{"compound": "Ti2Cu3", "space_group": "I4/mmm", "method": "WC", "mean density of states in a window of roughly ±0.2 eV centred on EF [states/eV per atom]": 0.921, "spin polarization P close to the Fermi level [%]": -1.80, "largest atomic spin magnetic moment [Bohr magnetons]": 0.242}
{"compound": "La6FeBi2", "space_group": "P-62m", "method": "PBEsol", "mean density of states in a window of roughly ±0.2 eV centred on EF [states/eV per atom]": 1.421, "spin polarization P close to the Fermi level [%]": -7.72, "largest atomic spin magnetic moment [Bohr magnetons]": 0.827}
{"compound": "RuCo2CuAl4", "space_group": "R-3m, rhombohedral", "method": "rSCAN", "mean density of states in a window of roughly ±0.2 eV centred on EF [states/eV per atom]": 0.696}
{"compound": "TaV2C2", "space_group": "R-3m, rhombohedral", "method": "optPBE-vdW", "mean density of states in a window of roughly ±0.2 eV centred on EF [states/eV per atom]": 0.544}
{"compound": "Nb2VN3", "space_group": "R32, rhombohedral", "system": "uniaxial strain ∥ [1-100]: +1.6%", "method": "MS2", "mean density of states in a window of roughly ±0.2 eV centred on EF [states/eV per atom]": 0.101}
{"compound": "Hf4InGe", "space_group": "Cmmm, orthorhombic", "method": "r2SCAN", "mean density of states in a window of roughly ±0.2 eV centred on EF [states/eV per atom]": 0.468}
{"compound": "SrPd2AsP3", "space_group": "Imm2, orthorhombic", "system": "under biaxial strain of +1.6% in the (010) plane", "method": "mBEEF", "mean density of states in a window of roughly ±0.2 eV centred on EF [states/eV per atom]": 0.224, "strain energy per atom [meV atom⁻¹]": 5.142, "direction-averaged in-plane stress σip (positive for tension) [GPa]": 2.465}
{"compound": "V2Mo5", "space_group": "C2/m, monoclinic", "method": "PBEsol", "mean density of states in a window of roughly ±0.2 eV centred on EF [states/eV per atom]": 0.560, "shear modulus (VRH average) [GPa]": 110.4, "Hill-averaged Young's modulus [GPa]": 290.0, "Voigt-Reuss-Hill Poisson ratio ν_VRH": 0.313, "longitudinal sound speed in the polycrystalline material [km/s]": 6.556, "polycrystalline shear wave velocity [km/s]": 3.419}
{"compound": "Au5Al3", "space_group": "P4/mmm, tetragonal", "method": "PBEsol+D3", "mean density of states in a window of roughly ±0.2 eV centred on EF [states/eV per atom]": 0.230}
{"compound": "Ga3B2P2Sb3", "space_group": "I-4m2", "method": "SCAN", "mean density of states in a window of roughly ±0.2 eV centred on EF [states/eV per atom]": 0.069}
{"compound": "cubic perovskite SmNiO3", "system": "initial symmetry P4/mmm", "method": "PBEsol", "mean density of states in a window of roughly ±0.2 eV centred on EF [states/eV per atom]": 1.386, "spin polarization P close to the Fermi level [%]": 87.04, "largest atomic spin magnetic moment [Bohr magnetons]": 5.100}
{"compound": "ErZrBi", "space_group": "P4/nmm, tetragonal", "method": "r2SCAN", "remark": "doubtful", "mean density of states in a window of roughly ±0.2 eV centred on EF [states/eV per atom]": 2.140}
{"compound": "NbFeGa5", "space_group": "P4/mmm, tetragonal", "system": "with the lattice vectors of ZrFeGa5", "method": "r2SCAN", "mean density of states in a window of roughly ±0.2 eV centred on EF [states/eV per atom]": 0.473}
{"compound": "ScPtAgAl", "space_group": "F-43m", "method": "HLE17", "mean density of states in a window of roughly ±0.2 eV centred on EF [states/eV per atom]": 0.602, "average vF [10⁵ m/s]": 4.779}
{"compound": "SrPtCd6", "space_group": "P4/mmm, tetragonal", "system": "with the lattice vectors of SrPtIn6", "method": "r2SCAN", "mean density of states in a window of roughly ±0.2 eV centred on EF [states/eV per atom]": 0.509}
{"compound": "Sr4GaSi3", "space_group": "Pmm2, orthorhombic", "system": "uniaxial strain ∥ [001]: -1%", "method": "PBEsol", "mean density of states in a window of roughly ±0.2 eV centred on EF [states/eV per atom]": 0.380, "strain energy per atom [meV atom⁻¹]": 0.462, "σ (uniaxial, tension positive) [GPa]": -0.590}